Calculated properties

## pyridine adsorbed on the clean Mo(110) surface, non-dissociative adsorption, θ = 0.89 nm⁻²
r²SCAN+rVV10 results
remark: this method missed its lab check
adsorption energy (negative if bound): -3.17 eV